| Compound | Space group | Case | Functional | Result | experiment |
|---|---|---|---|---|---|
| tetragonal tellurium(IV) oxide | I41md | - | DFT-HSE06 | calculated band gap 4.3 eV | TeO2 (α, P41212): optical gap = 3.75 eV |
| tetragonal ErOI | P4/ncc | - | r²SCAN+rVV10 | atomic volume 24 Å³ per atom | - |
| hexagonal BiTa3S6 | P-62m | - | DFT-r2SCAN | mass density 7.49 g/cm³; formation energy with respect to competing phases 30 meV/atom; E_coh per atom 5.46 eV/atom; total DOS at the Fermi energy 0.06 per eV per atom | - |
| tetragonal YNiZnSi2 | I-4m2 | (110) facet, ISPIN = 1 | DFT-PBEsol | surface formation energy 1.7 J m⁻² | - |